* wurtzite AlN (#186), Mg_{Al}–Hf_{Al} center, charge +1, spin 1/2, about Cs symmetry, nucleus: Al with 4 N at 1.89 to 1.90 Å, 2.85 Å from the atom with the most spin: PBEsol on HSE06 geometries aluminum-27 nuclear quadrupole coupling eQV_zz/h 1.61 MHz, integrated spin magnetization in the atom's Voronoi volume -0.003 electrons
* F on O's site in amorphous In-Ga-Zn oxide (In:Ga:Zn = 2:3:1): DFT-HSE06 (remark: a learned potential made the glass; not checked against measurements) site-to-site standard deviation of the oxygen vacancy filling energy (from ½F2, charge +2 → +1, EF at the conduction band minimum) 0.44 eV
* polar orthorhombic (Pca21) Hf0.75Zr0.25O2 with Ge on 3.12% of the cation sites, stress-free, one quasi-random Hf23Zr8GeO64 cell, uniform polarization reversal through the tetragonal structure: HSE06 on r²SCAN+rVV10 geometries calculated band gap (at the transition state) 6.01 eV
* clean Si0.25Ge0.75(001) (2 × 1), gain peak (mostly the scissor of PH2 bonded to Si) in the infrared difference spectrum (after less before, reacting groups only, field normal to the surface, 20 cm-1 line width) of the step PH3(g) → PH2* + H* (at the two atoms of one dimer (bare Si and bare Si)), cell covering 2.5 square nanometres: r²SCAN+rVV10 (remark: not checked against measurements; the product may have lower forms) IR intensity gained per cell (single-line equivalent at equal height) 2.9 km/mol
* rutile TiO2 (#136), Ru_{Ti} defect, charge 0, spin 1, about D2h symmetry, nucleus: O with 3 Ti at 1.95 to 1.98 Å, 4.08 Å from the atom with the most spin, mean of 8 alike: PBEsol on HSE06 geometries ¹⁷O hyperfine coupling (Axx + Ayy + Azz)/3 -0.21 MHz, anisotropic ¹⁷O hyperfine coupling constant b (A∥ = a + 2b) -0.39 MHz, nuclear quadrupole coupling constant of ¹⁷O 1.01 MHz, integrated spin magnetization in the atom's Voronoi volume 0.004 electrons
* dissociation of adsorbed SiH3N(CH3)2 into adsorbed SiH2N(CH3)2 and H on the Si-terminated C54-TiSi2(111) surface precovered with 3.7 N(CH3)2/nm², 1.36 nm² of surface per periodic cell: rev-vdW-DF2 (remark: this method missed its lab check on clean surfaces' barriers; the layer rearranges into a higher form than its reference, and a lower one may exist; it binds differently on the clean surface) ΔETS relative to the clean surface (gas-phase reference for both) 1.11 eV
* Ge impurity at the Σ5 (310)[001] symmetric tilt grain boundary in face-centered cubic Rh, solute swapped for a Rh atom 2.3 Å from the plane of the boundary, one per 0.91 nm² of boundary area: DFT-r2SCAN (remark: this method missed its lab check) energy change on moving the solute from a substitutional site in bulk Rh to the segregation site -0.15 eV
* Mo2C (Pbcn), Zn migration by the interstitial mechanism, axes a < c < b: RPBE on r²SCAN geometries (remark: not checked against measurements) migration barrier Em (∥ [001]) 1.40 eV, activation energy for migration in three dimensions 2.37 eV, solution energy at the highest saddle point, relative to bulk Zn 5.88 eV